With r²SCAN, we obtain for Mn2 Ru1 Si3 Ti3 (No. 38) a net magnetization of 0.03 μB per atom. Calculations on Fe8 Hf3 V1 (No. 160) with r²SCAN yield a net magnetization of 1.16 μB per atom.